DFT results

O vacancy with an extra NH near the interface between amorphous InGaZnO4 and its amorphous SiO2 overlayer (structural model 2), d_int = 1.2 Å (in a-InGaZnO4, from interface #1); HISS (remark: one site in one model; the defect moves or rebonds away from this site; a nearby site is lower; a lower structure may be missing; not checked against measurements); NH binding energy Eb (free-radical reference, EF at the a-InGaZnO4 VBM, positive = bound): -0.58 eV; BE vs. free NH radical (mid-gap EF in a-InGaZnO4, positive = bound): 1.92 eV